{"compound": "MnP-type tungsten phosphide", "system": "Br-on-P substitution, 1 in every 16 substituted", "method": "HSE", "density of states N(E) averaged over approximately EF ± 0.4 eV [states/eV per atom]": 0.369}
{"compound": "B20 nickel monosilicide", "system": "Co-on-Ni substitution, 6.25% Co substitution", "method": "GGA-PBEsol", "density of states N(E) averaged over approximately EF ± 0.4 eV [states/eV per atom]": 0.349}
{"compound": "Hf2Se3Te", "space_group": "P3m1", "system": "P-on-Te substitution (site 1 of 2), 1 in every 8 substituted", "method": "SG4", "density of states N(E) averaged over approximately EF ± 0.4 eV [states/eV per atom]": 0.186}
{"compound": "Co5Se8", "space_group": "I-4m2", "system": "neutral interstitial O atom, simulation box of 26 atoms", "method": "HSE", "density of states N(E) averaged over approximately EF ± 0.4 eV [states/eV per atom]": 0.282}
{"compound": "TaMn2Ge", "space_group": "P4/mmm", "system": "Ga-on-Ge substitution, 25% Ga substitution", "method": "HSE", "density of states N(E) averaged over approximately EF ± 0.4 eV [states/eV per atom]": 0.424, "DOS spin polarization near EF [%]": -26.59, "cell spin magnetic moment [μB]": 9.533, "largest local magnetic moment (spin contribution) [μB]": 1.795}
{"compound": "La2PdCuGe2", "space_group": "P-6m2", "method": "HSE", "density of states N(E) averaged over approximately EF ± 0.4 eV [states/eV per atom]": 0.370}
{"compound": "La4AlSn3", "space_group": "Pmm2", "system": "Cd-on-Al substitution, 1 in every 4 substituted", "method": "DFT-LDA", "density of states N(E) averaged over approximately EF ± 0.4 eV [states/eV per atom]": 0.869}
{"compound": "Ce3UB3C5", "space_group": "Pmm2", "method": "GGA-PBEsol", "density of states N(E) averaged over approximately EF ± 0.4 eV [states/eV per atom]": 0.813}
{"compound": "La2Ag3InAl4", "space_group": "P-4m2", "system": "Zn-on-Ag substitution (5-fold site), 1 in every 12 substituted", "method": "r²SCAN", "density of states N(E) averaged over approximately EF ± 0.4 eV [states/eV per atom]": 0.412}
{"compound": "Zr2NbPt9", "space_group": "P4/mmm", "system": "neutral Nb-on-Zr antisite, simulation box of 24 atoms", "method": "TASK", "density of states N(E) averaged over approximately EF ± 0.4 eV [states/eV per atom]": 0.722}
{"compound": "Sn3Ge7Si2", "space_group": "P3m1", "system": "Al-on-Sn substitution (next to 1 Ge and 3 Sn), 1 in every 9 substituted", "method": "GGA-PBEsol", "remark": "doubtful", "density of states N(E) averaged over approximately EF ± 0.4 eV [states/eV per atom]": 0.135}
{"compound": "SnGe4", "space_group": "Cm", "system": "neutral Ge-site vacancy (site 6 of 8), simulation box of 30 atoms", "method": "GGA-PBEsol", "density of states N(E) averaged over approximately EF ± 0.4 eV [states/eV per atom]": 0.228}
{"compound": "RuRhAl12", "space_group": "Amm2", "system": "neutral Rh vacancy, 56-atom cell", "method": "BEEF-vdW", "density of states N(E) averaged over approximately EF ± 0.4 eV [states/eV per atom]": 0.339}
{"compound": "YCu3Al2", "space_group": "Cmmm", "method": "r²SCAN", "density of states N(E) averaged over approximately EF ± 0.4 eV [states/eV per atom]": 0.374}
{"compound": "Ni2InBi", "space_group": "P-6m2", "system": "Ge-on-Bi substitution (site 1 of 2), 1 in every 9 substituted", "method": "r²SCAN", "density of states N(E) averaged over approximately EF ± 0.4 eV [states/eV per atom]": 0.610}
{"compound": "Ni3Ti-type TiPt3", "method": "optB88-vdW", "density of states N(E) averaged over approximately EF ± 0.4 eV [states/eV per atom]": 0.612}
{"compound": "Ca5LaAg4Ga2", "space_group": "Cmmm", "system": "two solute atoms near each other", "method": "HISS", "density of states N(E) averaged over approximately EF ± 0.4 eV [states/eV per atom]": 0.538}
{"compound": "Sr2AgCu3P4", "space_group": "P-4m2", "system": "neutral Cu vacancy (5-fold site), 30-atom cell", "method": "rVV10", "density of states N(E) averaged over approximately EF ± 0.4 eV [states/eV per atom]": 0.381}
{"compound": "ZrTi6N7", "space_group": "R-3m", "system": "F substituting for N (site 1 of 4), 4.76% F", "method": "r²SCAN", "density of states N(E) averaged over approximately EF ± 0.4 eV [states/eV per atom]": 0.394}
{"compound": "Ti2CN", "space_group": "P-1", "system": "Si-on-C substitution (site 1 of 2), 1 in every 6 substituted", "method": "DFT-LDA", "density of states N(E) averaged over approximately EF ± 0.4 eV [states/eV per atom]": 0.347}
{"compound": "Pd2B", "space_group": "Pnnm", "method": "optB88-vdW", "density of states N(E) averaged over approximately EF ± 0.4 eV [states/eV per atom]": 0.266}
{"compound": "HfCoSi", "space_group": "Pnma", "method": "BEEF-vdW", "density of states N(E) averaged over approximately EF ± 0.4 eV [states/eV per atom]": 0.694}
{"compound": "AuCu2InSn4", "space_group": "P-3m1", "system": "Pd-on-Cu substitution, 1 in every 8 substituted", "method": "MS-B86bl", "density of states N(E) averaged over approximately EF ± 0.4 eV [states/eV per atom]": 0.416}
{"compound": "TaVSi2As2", "space_group": "P4mm", "method": "DFT-LDA", "density of states N(E) averaged over approximately EF ± 0.4 eV [states/eV per atom]": 0.305}